| formula | symmetry | system | method | CBM depth below vacuum [eV] |
|---|---|---|---|---|
| Be2SeTe | I-42d | (110) surface, 9.5 Å film | r2SCAN meta-GGA | 3.56 |
| Ga3InPAs3 | P1 | (010) surface, 4.0 Å film | HSEsol | 3.46 |
| Ag2MgSiSSe3 | Cm | (010) surface, 16.2 Å film | r2SCAN meta-GGA | 4.19 |
| Cu2GeS3 | Imm2 | (010) surface, 11.0 Å film | HSE06 hybrid DFT | 4.54 |
| PdTi2S6 | P-1 | two-dimensional structure, 3 layers | rVV10 | 5.45 |
| NbK2RbO4 | I-42m | (100) surface, 11.8 Å film | HSE06 hybrid DFT | 1.52 |
| AlBNP | P3m1 | (11-20) surface, 4.7 Å film | r2SCAN meta-GGA | 3.81 |
| MnCaCl4 | P2/m | two-dimensional structure, 2 layers | DFT-LDA | 4.64 |
| Zn4KP3 | R-3m | (11-20) surface, 10.0 Å film | r2SCAN meta-GGA | 3.27 |
| CrBaO4 | Cmcm | (001) surface, 11.9 Å film | optB88-vdW | 4.17 |
| ScKSeTe | R3m | (11-20) surface, 8.2 Å film | AM05 | 2.72 |
| Sn2Ge3C | Imm2 | (100) surface, 9.7 Å film | r2SCAN meta-GGA | 4.44 |